Computed values

GGA-PBEsol predicts that Ru3Rh in P-6m2, No. 187 (in the Ru3Co lattice) (remark: doubtful) has an electronic DOS in a window of about ±0.2 eV centered on the Fermi energy of 0.769 states/eV per atom, an average Fermi velocity of 5.769 10⁵ m/s, a Drude ħω_p (rms average over x, y and z) of 7.913 eV, an ωp (basal plane) of 8.376 eV, a c-axis unscreened plasma energy of 6.895 eV and a resistivity–mean free path product in the basal plane of 4.697 10⁻¹⁶ Ω m². PBEsol+SOC predicts that Ni2GaAl2 in P3m1, No. 156 has an electronic DOS in a window of about ±0.2 eV centered on the Fermi energy of 0.270 states/eV per atom. GGA-PBEsol gives ordered CdSe0.2Te0.8 in I4/mmm, No. 139 (under uniaxial strain of +2% in the [110] direction, other dimensions fixed) an electronic DOS in a window of about ±0.2 eV centered on the Fermi energy of 0.448 states/eV per atom, a strain energy per atom of 2.897 meV/atom and a σ_uniaxial (tensile > 0) of 1.868 GPa. revTPSS gives delta′-dititanium nitride ((001) plane strained biaxially by -2.4%) an electronic DOS in a window of about ±0.2 eV centered on the Fermi energy of 0.406 states/eV per atom, a strain energy per atom of 27.70 meV/atom and a mean biaxial stress (tension positive) of -13.81 GPa. GGA-PBEsol predicts that TaCo2 in Fd-3m has an electronic DOS in a window of about ±0.2 eV centered on the Fermi energy of 1.426 states/eV per atom, a spin polarisation in the vicinity of the Fermi level of -13.70 % and a maximum local spin moment of 0.267 Bohr magnetons. LDA gives GaAlSb2 in Cm an electronic DOS in a window of about ±0.2 eV centered on the Fermi energy of 0.409 states/eV per atom. LDA gives CuO (cupric oxide) in P4_2/mnm, No. 136 an electronic DOS in a window of about ±0.2 eV centered on the Fermi energy of 0.965 states/eV per atom. GGA-PBEsol gives a 2D sheet of MoTe2 (molybdenum ditelluride) an electronic DOS in a window of about ±0.2 eV centered on the Fermi energy of 0.246 states/eV per atom. r²SCAN predicts that TiTaAl6 in Cmmm, No. 65 ((010) plane strained biaxially by +1.5%) has an electronic DOS in a window of about ±0.2 eV centered on the Fermi energy of 0.297 states/eV per atom, a strain energy per atom of 6.635 meV/atom and a mean biaxial stress (tension positive) of 4.412 GPa. MS2 gives ordered Sn0.5Ge0.25Si0.25 in Cm, No. 8 an electronic DOS in a window of about ±0.2 eV centered on the Fermi energy of 0.357 states/eV per atom and an average Fermi velocity of 9.535 10⁵ m/s. LDA predicts that TiSnNbS6 in P3m1, No. 156 (under uniaxial strain of +2% in the [11-20] direction, other dimensions fixed) has an electronic DOS in a window of about ±0.2 eV centered on the Fermi energy of 0.320 states/eV per atom. GFN1-xTB (tight binding) predicts that a sheet of W2NbS5Se has an electronic DOS in a window of about ±0.2 eV centered on the Fermi energy of 0.630 states/eV per atom. GGA-PBE predicts that AgCuAl2 in Imm2, No. 44 has an electronic DOS in a window of about ±0.2 eV centered on the Fermi energy of 0.256 states/eV per atom, an average Fermi velocity of 9.076 10⁵ m/s, a Drude ħω_p (rms average over x, y and z) of 6.622 eV and a mean ρ0 × λ over crystal directions of 11.96 10⁻¹⁶ Ω m². GGA-PBE predicts that ordered Ge0.5Si2Sn0.5C2 in P3m1, No. 156 ((11-20) plane strained biaxially by +0.8%) has an electronic DOS in a window of about ±0.2 eV centered on the Fermi energy of 0.142 states/eV per atom, a strain energy per atom of 1.628 meV/atom and a mean biaxial stress (tension positive) of 2.656 GPa. GGA-PBEsol predicts that δ-WN in P-6m2 (+0.8% biaxial strain in the (0001) plane) has an electronic DOS in a window of about ±0.2 eV centered on the Fermi energy of 0.503 states/eV per atom, an average Fermi velocity of 7.149 10⁵ m/s, a strain energy per atom of 2.537 meV/atom and a mean biaxial stress (tension positive) of 5.031 GPa. vdW-DF gives LaRh2As2 in P4/nmm, No. 129 ((001) plane strained biaxially by -1.5%) an electronic DOS in a window of about ±0.2 eV centered on the Fermi energy of 0.750 states/eV per atom, a strain energy per atom of 2.695 meV/atom and a mean biaxial stress (tension positive) of -1.653 GPa.